Calculated properties

crystal & system & theory & remark & ejection angle from the surface normal as the AlH$_{4}$ clears the surface [degrees] & lateral kinetic energy of AlH$_{4}$ as it clears the surface [eV] & ro-vibrational KE of AlH$_{4}$ upon detachment from the surface [eV] & slab KE as the AlH$_{4}$ fragment clears the surface [eV] & maximum slab-atom displacement d$_{max}$ as the AlH$_{4}$ clears the surface [angstrom] \\
\hline
clean Al(111) + 10.9 H/nm² & recoil ejection of AlH from the surface, outward-normal kick to the whole AlH group, 3 Al-Al and 3 Al-H bonds to the surface, Al 1.58 Å below the highest atom, 0.83 nm² cell, 0 K, one trajectory, 4.123 eV recoil & r2SCAN molecular dynamics & the fragment may still share charge with the slab where its flight was stopped & 2 & 0.00 & 0.23 & 0.14 & 0.37 \\